DFT results

| Formula | System | Method | Remark | Change in transition-state energy from the clean surface, with both energies relative to the gas [eV] |
|---|---|---|---|---|
| transfer of one iodine atom from CH$_{3}$CH$_{2}$I* to the surface, leaving C$_{2}$H$_{5}$*, on Ru(0001) initially covered with 1.9 Cp rings/nm² | 1.59 nm² cell | RPBE//rev-vdW-DF2 | the clean surface's cell may differ in width; further bonds break past the saddle | 0.33 |
| reaction Ir(cod)(Cp)* + O* → Ir(cyclo[CCH2CH2CHCHCH2CH2CH])(Cp)* + OH* on Ir(111) precovered with 7.4 O per nm² | 1.61 nm² cell, cod: 1,5-cyclooctadiene | rev-vdW-DF2 | this method missed its lab check on clean surfaces' barriers; the barrier may be too high, as the path starts above the reactants' lowest state; the clean surface's cell may differ in width | 1.18 |